First-principles data

La2ScAlO6 (I4/m) / PBEsol / m_e*: 0.67 m0
orthorhombic O5 Ta1 V1 (Pmm2), under +3% shear between [010] and [001] / PBE / m_e*: 2.39 m0
cotunnite-type CaH2 (Pnma), -2.4% biaxial strain in the (010) plane / PBE (remark: doubtful: the result may have an error that comes from the set-up or the analysis) / m_e*: 0.72 m0
Cd2TeSe (P-4m2) / PBEsol / m_e*: 0.04 m0